DFT results

* Al4Ge2La2Ni [I4/mmm], (100) plane strained biaxially by +1.2%: PET-OMat-S (machine-learned potential) volume 20.8 Å³ per atom
* C18H10F2N2O4 [P-1], 1 GPa: r²SCAN+D3(BJ) lattice constant a 3.877 Å, lattice constant b 8.246 Å, lattice constant c 11.01 Å, density 1.757 g/cm³, mean distance to the nearest neighbour 1.173 Å, change in volume -5.287 %
* F6NiSb [R-3]: TM net moment 0.15 μB per atom
* F6Rb3Sb [R3]: HSE06 volume 21.4 Å³ per atom